Computed values

Ni$_3$In$_2$S$_2$ shandite / PBEsol with the coupling to phonons / electronic heat capacity coefficient γ$_{el}$ 10.54 mJ/(mol K²)
Ni$_2$V$_4$O$_9$ (#9) / HSE06 / theoretical min. direct gap 1.20 eV